Simulation summary

When Cr2NiZn [P4/mmm] is calculated with DFT-r2SCAN, the average volume per atom is 12.6 Å³ per atom.
We ran HSE06+D3(BJ) on C6H8N2Te2 [P21/c] (at p = 4.5 GPa) and found that its average volume per atom is 9.9 Å³ per atom.